- La$_{3}$NPBi (P2$_{1}$/m): WC (remark: doubtful: it includes the strain energy of another functional's geometry) ΔH$_{f}$ -1.35 eV atom⁻¹
- Cu$_{6}$YO$_{8}$Cl (Fm-3m), neutral copper vacancy, 32-atom host supercell: HSE06 electronic density of states near the Fermi level (within about 0.4 eV) 0.300 states/eV per atom